Simulation summary

We ran DFT-r2SCAN on AuPdY2 in No. 11 (remark: metallic, and in good metals electrons carry most of the heat) and found that its bulk-to-shear modulus ratio is 3.26, its longitudinal sound velocity is 3.82 km s⁻¹, its speed of sound (transverse waves) is 1.78 km s⁻¹, its average elastic wave velocity v_m is 2.01 km s⁻¹, its Θ_D is 210 K and its minimum phonon thermal conductivity is 0.51 W/mK.

When Al2ZnPdLa in No. 44 is calculated with DFT-r2SCAN (remark: metallic, and in good metals electrons carry most of the heat), the bulk-to-shear modulus ratio is 2.56, the longitudinal sound velocity is 4.70 km s⁻¹, the speed of sound (transverse waves) is 2.38 km s⁻¹, the average elastic wave velocity v_m is 2.67 km s⁻¹, the Θ_D is 292 K and the minimum phonon thermal conductivity is 0.71 W/mK.

We ran DFT-r2SCAN on CoFeHf2 in No. 225 (remark: metallic, and in good metals electrons carry most of the heat) and found that its bulk-to-shear modulus ratio is 1.90, its longitudinal sound velocity is 4.63 km s⁻¹, its speed of sound (transverse waves) is 2.57 km s⁻¹, its average elastic wave velocity v_m is 2.86 km s⁻¹, its Θ_D is 341 K and its minimum phonon thermal conductivity is 0.87 W/mK.

We ran DFT-r2SCAN on AlIrRuMn in No. 216 (remark: metallic, and in good metals electrons carry most of the heat) and found that its bulk-to-shear modulus ratio is 1.69, its longitudinal sound velocity is 5.96 km s⁻¹, its speed of sound (transverse waves) is 3.43 km s⁻¹, its average elastic wave velocity v_m is 3.81 km s⁻¹, its Θ_D is 477 K and its minimum phonon thermal conductivity is 1.3 W/mK.

We ran DFT-r2SCAN on Pd2Pt7 in P-31m (remark: metallic, and in good metals electrons carry most of the heat) and found that its bulk-to-shear modulus ratio is 4.15, its longitudinal sound velocity is 4.11 km s⁻¹, its speed of sound (transverse waves) is 1.75 km s⁻¹, its average elastic wave velocity v_m is 1.98 km s⁻¹, its Θ_D is 238 K and its minimum phonon thermal conductivity is 0.69 W/mK.

We ran r²SCAN+rVV10 on LaKGeSe4 in No. 4 and found that its bulk-to-shear modulus ratio is 1.73, its longitudinal sound velocity is 3.01 km s⁻¹, its speed of sound (transverse waves) is 1.72 km s⁻¹, its average elastic wave velocity v_m is 1.91 km s⁻¹, its Θ_D is 184 K and its minimum phonon thermal conductivity is 0.38 W/mK.

When PdTa2Se4S2 in No. 12 is calculated with r²SCAN+rVV10 (remark: metallic, and in good metals electrons carry most of the heat), the bulk-to-shear modulus ratio is 1.84, the longitudinal sound velocity is 3.13 km s⁻¹, the speed of sound (transverse waves) is 1.76 km s⁻¹, the average elastic wave velocity v_m is 1.95 km s⁻¹, the Θ_D is 209 K and the minimum phonon thermal conductivity is 0.48 W/mK.

We ran DFT-r2SCAN on MnNb2Si2 in No. 12 (remark: metallic, and in good metals electrons carry most of the heat) and found that its bulk-to-shear modulus ratio is 1.66, its longitudinal sound velocity is 7.00 km s⁻¹, its speed of sound (transverse waves) is 4.05 km s⁻¹, its average elastic wave velocity v_m is 4.49 km s⁻¹, its Θ_D is 546 K and its minimum phonon thermal conductivity is 1.4 W/mK.

When Ga6HfSc2 in No. 191 is calculated with DFT-r2SCAN (remark: metallic, and in good metals electrons carry most of the heat), the bulk-to-shear modulus ratio is 1.80, the longitudinal sound velocity is 4.90 km s⁻¹, the speed of sound (transverse waves) is 2.77 km s⁻¹, the average elastic wave velocity v_m is 3.08 km s⁻¹, the Θ_D is 355 K and the minimum phonon thermal conductivity is 0.87 W/mK.

We ran DFT-r2SCAN on In3PtSc4 in No. 123 (remark: metallic, and in good metals electrons carry most of the heat) and found that its bulk-to-shear modulus ratio is 2.10, its longitudinal sound velocity is 4.32 km s⁻¹, its speed of sound (transverse waves) is 2.33 km s⁻¹, its average elastic wave velocity v_m is 2.60 km s⁻¹, its Θ_D is 280 K and its minimum phonon thermal conductivity is 0.65 W/mK.

We ran DFT-r2SCAN on BaCu2GaGe in P4/nmm (remark: metallic, and in good metals electrons carry most of the heat) and found that its bulk-to-shear modulus ratio is 2.21, its longitudinal sound velocity is 3.88 km s⁻¹, its speed of sound (transverse waves) is 2.06 km s⁻¹, its average elastic wave velocity v_m is 2.31 km s⁻¹, its Θ_D is 252 K and its minimum phonon thermal conductivity is 0.60 W/mK.

When TaNi4 in I4/m is calculated with DFT-r2SCAN (remark: metallic, and in good metals electrons carry most of the heat), the bulk-to-shear modulus ratio is 2.92, the longitudinal sound velocity is 5.40 km s⁻¹, the speed of sound (transverse waves) is 2.62 km s⁻¹, the average elastic wave velocity v_m is 2.94 km s⁻¹, the Θ_D is 386 K and the minimum phonon thermal conductivity is 1.1 W/mK.

We ran DFT-r2SCAN on Ag4Rb2S3 in No. 12 and found that its bulk-to-shear modulus ratio is 2.66, its longitudinal sound velocity is 3.20 km s⁻¹, its speed of sound (transverse waves) is 1.60 km s⁻¹, its average elastic wave velocity v_m is 1.80 km s⁻¹, its Θ_D is 185 K and its minimum phonon thermal conductivity is 0.43 W/mK.

We ran DFT-r2SCAN on RhTeS in P213 (remark: metallic, and in good metals electrons carry most of the heat) and found that its bulk-to-shear modulus ratio is 2.07, its longitudinal sound velocity is 4.91 km s⁻¹, its speed of sound (transverse waves) is 2.66 km s⁻¹, its average elastic wave velocity v_m is 2.97 km s⁻¹, its Θ_D is 330 K and its minimum phonon thermal conductivity is 0.79 W/mK.

We ran DFT-r2SCAN on RhVMg in No. 129 (remark: metallic, and in good metals electrons carry most of the heat) and found that its bulk-to-shear modulus ratio is 1.58, its longitudinal sound velocity is 5.32 km s⁻¹, its speed of sound (transverse waves) is 3.11 km s⁻¹, its average elastic wave velocity v_m is 3.45 km s⁻¹, its Θ_D is 413 K and its minimum phonon thermal conductivity is 1.0 W/mK.

When CrAgF6 in No. 2 is calculated with r²SCAN+U, the bulk-to-shear modulus ratio is 1.83, the longitudinal sound velocity is 3.47 km s⁻¹, the speed of sound (transverse waves) is 1.95 km s⁻¹, the average elastic wave velocity v_m is 2.17 km s⁻¹, the Θ_D is 276 K and the minimum phonon thermal conductivity is 0.75 W/mK.